We ran MACE-MPA-0 (machine-learned potential) on cubic WIr2Al (Fm-3m) and found that its elastic constant C11 is 92.13 GPa, its elastic constant C12 is 350.3 GPa and its elastic constant C44 is -81.01 GPa.
In experiments on Fe (Fm-3m), the C11 is 154 GPa (fcc, 1428 K), the C12 is 122 GPa (fcc, 1428 K) and the C44 is 77 GPa (fcc, 1428 K). We ran r2SCAN on gamma-Fe (remark: not the ground state; doubtful) and found that its elastic constant C11 is 112.0 GPa, its elastic constant C12 is 202.6 GPa and its elastic constant C44 is 80.60 GPa.
As measured, Rb (Im-3m) has a C11 of 2.96 GPa (single crystal, 298 K), a C12 of 2.5 GPa (cubic, single crystal, 170 K) and a C44 of 1.7 GPa (bcc, 298 K). We ran PET-MAD-S 1.6 (machine-learned potential) on body-centered cubic Rb and found that its elastic constant C11 is 2.56 GPa, its elastic constant C12 is 2.59 GPa and its elastic constant C44 is 1.90 GPa.
When trigonal Zr3Si5C8 (P3m1) is calculated with SevenNet-l3i5 (machine-learned potential), the elastic constant C11 is 279.4 GPa, the elastic constant C12 is 99.53 GPa, the elastic constant C13 is 70.47 GPa, the elastic constant C33 is 260.7 GPa and the elastic constant C44 is 0.48 GPa.